Simulation summary

## amorphous ternary oxide containing indium and gallium in a mole ratio of 1 to 5, O atom (bonded to 3 Ga; 2.35 Å from the defect) at an O vacancy holding one H (charge +1; as H on metal; the missing O was bonded to 3 Ga; nearest metals Ga at 2.0 Å, Ga at 2.2 Å, Ga at 2.7 Å, Ga at 3.0 Å and Ga at 3.3 Å)
r2SCAN results
remark: not checked against measurements; a learned potential made the glass; includes a lasting rearrangement of the glass; without the cell's charged background, about 0.2 eV higher per unit of positive charge; with the core hole its sign may differ
initial-state O 1s core-level shift (CLS) from the mean O binding energy in the defect-free film: 1.16 eV
defect-induced initial-state shift in the O 1s binding energy of the same atom: 0.58 eV

## amorphous In-Ga-Zn oxide (In:Ga:Zn = 2:1:1), O atom (bonded to 2 In and 1 Ga; 2.57 Å from the defect) at interstitial H (charge +1; as a hydroxyl; nearest metals Zn at 2.4 Å, Ga at 2.5 Å, In at 2.7 Å, Zn at 2.8 Å and Ga at 3.1 Å)
r2SCAN results
remark: not checked against measurements; a learned potential made the glass; without the cell's charged background, about 0.2 eV higher per unit of positive charge; with the core hole its sign may differ
initial-state O 1s core-level shift (CLS) from the mean O binding energy in the defect-free film: 0.03 eV
defect-induced initial-state shift in the O 1s binding energy of the same atom: -0.06 eV

## non-crystalline In–Ga–Zn oxide with [In]:[Ga]:[Zn] = 1:3:6, O atom (bonded to 1 Ga and 2 Zn; 3.01 Å from the defect) at an O vacancy holding one H (charge +1; as H on metal; the missing O was bonded to 2 Ga and 1 Zn; nearest metals Ga at 1.8 Å, Zn at 2.3 Å, Ga at 2.3 Å, Zn at 3.1 Å and Ga at 3.1 Å)
r2SCAN results
remark: not checked against measurements; a learned potential made the glass; without the cell's charged background, about 0.2 eV higher per unit of positive charge; with the core hole its sign may differ
initial-state O 1s core-level shift (CLS) from the mean O binding energy in the defect-free film: -0.23 eV
defect-induced initial-state shift in the O 1s binding energy of the same atom: -0.11 eV

## a-InGaZnO4 model prepared by cooling at 270 K/ps, O atom (bonded to 2 In and 1 Ga; 2.53 Å from the defect) at interstitial H (charge -1; as H on metal; nearest metals Zn at 1.6 Å, In at 1.8 Å, Zn at 3.0 Å, Ga at 3.2 Å and In at 3.3 Å)
r2SCAN results
remark: not checked against measurements; a learned potential made the glass; usually not the lowest form at this charge; includes a lasting rearrangement of the glass; without the cell's charged background, about 0.2 eV higher per unit of positive charge; with the core hole its sign may differ
initial-state O 1s core-level shift (CLS) from the mean O binding energy in the defect-free film: -0.47 eV
defect-induced initial-state shift in the O 1s binding energy of the same atom: -0.23 eV

## amorphous In-Ga-Zn oxide (In:Ga:Zn = 3:1:2), O atom (bonded to 1 In and 2 Ga; 2.82 Å from the defect) at an O vacancy holding two H (charge 0; as two H on metals; the missing O was bonded to 2 In, 1 Ga and 1 Zn; nearest metals In at 2.1 Å, In at 2.1 Å, Ga at 2.3 Å, Zn at 2.8 Å and Ga at 3.3 Å)
r2SCAN results
remark: not checked against measurements; a learned potential made the glass; includes a lasting rearrangement of the glass; with the core hole its sign may differ
initial-state O 1s core-level shift (CLS) from the mean O binding energy in the defect-free film: 0.23 eV
defect-induced initial-state shift in the O 1s binding energy of the same atom: 0.18 eV

## non-crystalline In–Ga–Zn oxide with [In]:[Ga]:[Zn] = 2:2:1, O atom (neighbours Ga at 1.87 Å (which has 4 O), Zn at 2.03 Å (4 O), In at 2.26 Å (6 O), In at 2.61 Å (6 O)), defect-free, quenched sample 8
r2SCAN results
remark: not checked against measurements; a learned potential made the glass
initial-state O 1s core-level shift (CLS) from the mean O binding energy in the defect-free film: -0.20 eV

## amorphous ternary oxide containing indium and gallium in a mole ratio of 1 to 1, O atom (bonded to 1 In and 2 Ga; 2.51 Å from the defect) (the higher in shift of 2 such) at interstitial H (charge -1; as H on metal; nearest metals Ga at 1.6 Å, In at 1.9 Å, Ga at 2.7 Å, In at 2.9 Å and Ga at 3.0 Å)
r2SCAN results
remark: not checked against measurements; a learned potential made the glass; usually not the lowest form at this charge; without the cell's charged background, about 0.2 eV higher per unit of positive charge; with the core hole its sign may differ
initial-state O 1s core-level shift (CLS) from the mean O binding energy in the defect-free film: -0.06 eV
defect-induced initial-state shift in the O 1s binding energy of the same atom: -0.16 eV

## amorphous ternary oxide containing indium and zinc in a mole ratio of 5 to 1, O atom (bonded to 3 In and 1 Zn; 2.80 Å from the defect) at an O vacancy (charge +2; the missing O was bonded to 4 In; nearest metals In at 2.1 Å, In at 2.2 Å, In at 2.4 Å, In at 2.8 Å and In at 3.6 Å)
r2SCAN results
remark: not checked against measurements; a learned potential made the glass; without the cell's charged background, about 0.2 eV higher per unit of positive charge; with the core hole its sign may differ
initial-state O 1s core-level shift (CLS) from the mean O binding energy in the defect-free film: 0.02 eV
defect-induced initial-state shift in the O 1s binding energy of the same atom: 0.16 eV

## amorphous In-Ga-Zn oxide (In:Ga:Zn = 1:2:1), O atom (bonded to 3 Ga; 3.49 Å from the defect) at an O vacancy (charge +2; the missing O was bonded to 3 Ga; nearest metals Ga at 2.5 Å, Ga at 2.6 Å, Ga at 2.8 Å, Zn at 3.5 Å and Ga at 3.6 Å)
r2SCAN results
remark: not checked against measurements; a learned potential made the glass; includes a lasting rearrangement of the glass; without the cell's charged background, about 0.2 eV higher per unit of positive charge; with the core hole its sign may differ
initial-state O 1s core-level shift (CLS) from the mean O binding energy in the defect-free film: 0.39 eV
defect-induced initial-state shift in the O 1s binding energy of the same atom: -0.01 eV

## amorphous ternary oxide containing gallium and zinc in a mole ratio of 2 to 1, O atom (bonded to 2 Ga and 1 Zn; 3.96 Å from the defect) at interstitial H (charge +1; as a hydroxyl; nearest metals Ga at 2.2 Å, Ga at 2.3 Å, Ga at 2.6 Å, Ga at 2.8 Å and Ga at 3.4 Å)
r2SCAN results
remark: not checked against measurements; a learned potential made the glass; without the cell's charged background, about 0.2 eV higher per unit of positive charge; with the core hole its sign may differ
initial-state O 1s core-level shift (CLS) from the mean O binding energy in the defect-free film: -0.33 eV
defect-induced initial-state shift in the O 1s binding energy of the same atom: 0.14 eV

## amorphous ternary oxide containing indium and zinc in a mole ratio of 1 to 2, O atom (bonded to 1 In and 3 Zn; 2.86 Å from the defect) at interstitial H (charge +1; as a hydroxyl; nearest metals Zn at 2.4 Å, Zn at 2.6 Å, Zn at 2.6 Å, Zn at 2.6 Å and Zn at 2.7 Å)
r2SCAN results
remark: not checked against measurements; a learned potential made the glass; the structure isn't a minimum in HSE06; without the cell's charged background, about 0.2 eV higher per unit of positive charge; with the core hole its sign may differ
initial-state O 1s core-level shift (CLS) from the mean O binding energy in the defect-free film: 0.53 eV
defect-induced initial-state shift in the O 1s binding energy of the same atom: 0.21 eV

## non-crystalline In–Ga–Zn oxide with [In]:[Ga]:[Zn] = 2:1:2, O atom (bonded to 2 In, 1 Ga and 1 Zn; 3.77 Å from the defect) at interstitial H (charge +1; as a hydroxyl; nearest metals Ga at 2.3 Å, Ga at 2.3 Å, Zn at 2.7 Å, In at 2.8 Å and Zn at 3.0 Å)
r2SCAN results
remark: not checked against measurements; a learned potential made the glass; without the cell's charged background, about 0.2 eV higher per unit of positive charge; with the core hole its sign may differ
initial-state O 1s core-level shift (CLS) from the mean O binding energy in the defect-free film: 0.10 eV
defect-induced initial-state shift in the O 1s binding energy of the same atom: 0.16 eV